DFT results

1. (110)-oriented ScBiSe surface (#129), 8.1 Å thick layer: r2SCAN+SOC density of states within about 0.2 eV of the Fermi level 0.622 states/eV per atom
2. Mg2Al2Se5 (#164), Zn_{Al} center, sublattice concentration 1/8: r2SCAN+D3(BJ) (remark: doubtful: the moment doesn't fit the electron count, so bands are partly filled on this k-mesh) net spin moment of the cell 0.559 μB, largest spin moment on one atom 0.102 μB
3. Mg2CdZnSe4 (P3m1), neutral Cd vacancy, 32-atom cell: r2SCAN mean outward shift of the defect site's first shell of neighbours -0.153 Å, largest shift of a host atom 0.175 Å
4. Ni3In4 (C2/m), (001) surface, 9.8 Å film: r2SCAN mean distance to the nearest neighbour 2.550 Å, distance between the film's outermost nuclei 8.041 Å, shortest distance between two atoms 2.471 Å
5. (100)-oriented LaPtAuSi2 surface (#129), 8.6 Å thick layer: HSE06 calculated band gap 0.00 eV
6. Na5AuBr2Cl2 (C2/m): SOGGA calculated band gap 2.77 eV
7. La2AsBi (#166): PET-OMat-S (machine-learned potential) elastic constant C44 43.53 GPa, Poisson's ratio (Hill average) 0.273, longitudinal speed of sound in a polycrystal 3.604 km/s, transverse speed of sound in a polycrystal 2.013 km/s, elastic Debye temperature 207.7 K
8. In5AlAs2Sb4 (#25), neutral In_{Sb} center (site 4 of 4), 24-atom simulation cell, with respect to the elemental phases: HSE06 (remark: doubtful: it includes the strain energy of another functional's geometry) formation energy -0.01 eV
9. ordered BaHf0.5Zr0.5S3 (#99): SevenNet-l3i5 (machine-learned potential) volume 25.5 Å³ per atom
10. HfSHBr, two-dimensional structure: HSE06 (remark: doubtful) ionization energy 7.24 eV
11. η-carbide-type Ti3Cu3O, Fe_{Cu} center (6-fold site), sublattice concentration 1/12: r2SCAN substitution energy 0.04 eV
12. RhZn15 (#149): EV93 density of states within about 0.4 eV of the Fermi level 0.236 states/eV per atom
13. Ba2SrCaO4 (P4/mmm): HSE06 (remark: doubtful: two programs disagree under PBEsol) formation energy -2.64 eV per atom
14. La3NiIn3Ge2 (P-62m), (10-10) surface, 6.5 Å film: PBEsol surface energy 0.98 J/m²
15. LuPb2SbO6 (#12), neutral Lu_{Pb} center, 30-atom supercell: HSE06 calculated widest gap near the Fermi level 2.915 eV, calculated gap between filled and empty levels 0.000 eV
16. (10-10)-oriented Zr6CuTe2 surface (#189), 19.7 Å thick layer: r2SCAN density of states within about 0.2 eV of the Fermi level 0.929 states/eV per atom
17. Pb3O4 (P42/mbc), Zr substituting for Pb (6-fold site), 1 in 12: HISS calculated widest gap near the Fermi level 2.844 eV, calculated gap between filled and empty levels 2.844 eV; vs lab value: undoped Pb3O4 (P42/mbc): band gap 2.1 eV (diffuse reflectance spectroscopy)
18. (101)-oriented FeBi2 surface (#140), 10.9 Å thick layer: HSE12 magnetic moment 0.97 μB per atom
19. InSn2, (001) film, about 7 Å thick, with Pb for the outermost Sn: HSE06 (remark: doubtful) density of states within about 0.2 eV of the Fermi level 0.573 states/eV per atom
20. (010)-oriented BaZnIn surface (#12), 7.5 Å thick layer: r2SCAN density of states within about 0.2 eV of the Fermi level 0.731 states/eV per atom
21. YRu2Ge2 (#139), Sb_{Ge} center, sublattice concentration 1/10: optPBE-vdW (remark: doubtful: it includes the strain energy of another functional's geometry) substitution energy 0.68 eV
22. TaRuCu4 (#216): HSE06 (remark: doubtful: it includes the strain energy of another functional's geometry) formation energy 0.03 eV per atom
23. InAl5N3As3 (#8), Se_{As} center (site 2 of 3), sublattice concentration 1/9: r2SCAN substitution energy -0.37 eV
24. Co3Pt2Al, film with its surfaces parallel to the (110) planes, ~8 Å slab cut parallel to {110} of the tetragonal parent structure, with Ti occupying the outermost Al sites: PBEsol magnetic moment 0.70 μB per atom
25. AgCdAlTe3 (Cm): r2SCAN (remark: doubtful) hole mass (harmonic mean over directions) 0.641 m_e
26. (001)-oriented Zr2N surface (#141), 11.9 Å thick layer: r2SCAN density of states within about 0.2 eV of the Fermi level 0.479 states/eV per atom
27. RuZnO4 (P2/c), (001) surface, 7.5 Å film: PBEsol+DMFT largest lasting moment of a d shell in the paramagnet 1.383 μB, largest instantaneous moment of a d shell 2.065 μB
28. CsRbAuP (#40): PET-MAD-S 1.6 (machine-learned potential) bulk modulus 20 GPa
29. FeIr5 (P4/mmm), Mn substituting for Fe, 1 in 8: PBEsol density of states within about 0.4 eV of the Fermi level 0.988 states/eV per atom, net spin moment of the cell 0.042 μB, largest spin moment on one atom 2.253 μB
30. Rb2CuTaSe4 (Fddd), (010) surface, 10.4 Å film: HISS (remark: doubtful: it includes the strain energy of another functional's geometry) surface energy 0.22 J/m²
31. GaSb (gallium(III) antimonide) (#36): PBEsol calculated band gap 0.00 eV; vs lab value: GaSb (phase not stated): band gap 0.68 eV (300 K, thermal band gap)
32. RhPt5, (100) film, about 10 Å thick: HSE06 calculated band gap 0.00 eV